1. ordered Mo3Sn0.5Si0.5 [P4/mmm, No. 123]: HSE06 compression modulus 246 GPa
2. Co2IrAl4 [R-3m, No. 166], using the Co2NiAl4 cell parameters: optPBE-vdW DOS near EF (about ±0.2 eV) 0.583 states/eV per atom
3. Hf5C4O [R-3m], on the lattice of Ti5C4O: HISS calculated Eg 0.00 eV
4. ZrTiSnS6 [P3m1, No. 156]: B3LYP calculated Eg 1.68 eV